DFT results

dissociation of adsorbed Ru(tmm)(CO)₃ into adsorbed Ru(CO)₃ and adsorbed tmm on Ru(101̄5) bearing 11.8 H atoms per nm², 1.69 nm² cell, tmm: trimethylenemethane / optB88-vdW//rev-vdW-DF2 (remark: the same calculation in rev-vdW-DF2 missed its lab check on clean surfaces' barriers; the clean surface's value is doubtful) / change in apparent activation energy relative to the clean surface, both measured from the gas phase 1.95 eV
the reaction Ir(cod)(Cp)* + O* → Ir(cyclo[CCH2CH2CHCHCH2CH2CH])(Cp)* + OH* on Ir(211) precovered with 7.7 O per nm², 1.82 nm² cell, cod: 1,5-cyclooctadiene / optB88-vdW//rev-vdW-DF2 (remark: the same calculation in rev-vdW-DF2 missed its lab check on clean surfaces' barriers; the clean surface was searched harder than the layer; it binds differently on the clean surface; the clean surface's cell may differ in width) / change in apparent activation energy relative to the clean surface, both measured from the gas phase 1.62 eV
H₂O₂(ads) → OOH(ads) + H(ads) on MeCp-covered Rh(111) (1.9 MeCp/nm²), 1.57 nm² cell / rev-vdW-DF2 (remark: this method missed its lab check on clean surfaces' barriers; the clean surface's value is doubtful; the clean surface's cell may differ in width) / change in apparent activation energy relative to the clean surface, both measured from the gas phase -0.03 eV
reaction MoO2(acac)2* → MoO2(CH3C(O)CHC(CH2)O)(acac)* + H* on Mo(321) precovered with 5.4 CO per nm², 1.67 nm² cell, acac: acetylacetonate / rev-vdW-DF2 (remark: this method missed its lab check on clean surfaces' barriers; the surface itself rearranges; the layer rearranges into a higher form than its reference, and a lower one may exist; the clean surface was searched harder than the layer; it binds differently on the clean surface) / change in apparent activation energy relative to the clean surface, both measured from the gas phase 2.57 eV
reaction Cu(hfac)(vtms)* → Cu(hfac)* + vtms* on Al-terminated θ-CuAl2(001) precovered with 13.7 H per nm², 1.83 nm² cell, hfac: hexafluoroacetylacetonate, vtms: vinyltrimethylsilane, SiC5H12 / optB88-vdW//rev-vdW-DF2 (remark: the same calculation in rev-vdW-DF2 missed its lab check on clean surfaces' barriers; the barrier may be far too high, as the path may not begin at the reactant's lowest pose; the saddle has no imaginary mode on a rigid slab; the surface itself rearranges; the layer rearranges into a higher form than its reference, and a lower one may exist; may include a further rebuilding of the surface; it binds differently on the clean surface; the clean surface's value is doubtful; further bonds break past the saddle) / change in apparent activation energy relative to the clean surface, both measured from the gas phase 0.91 eV
the reaction Ru(dmbd)(CO)3* → Ru(CO)3* + dmbd* on Al-terminated RuAl(100) precovered with 14.9 Al per nm², 1.61 nm² cell, dmbd: 2,3-dimethylbutadiene / optB88-vdW//rev-vdW-DF2 (remark: the same calculation in rev-vdW-DF2 missed its lab check on clean surfaces' barriers; the barrier may be far too high, as the path may not begin at the reactant's lowest pose; the layer is metastable; only an estimate, as no saddle converged; the clean surface's value is doubtful; further bonds break past the saddle; it binds differently on the clean surface) / change in apparent activation energy relative to the clean surface, both measured from the gas phase 0.11 eV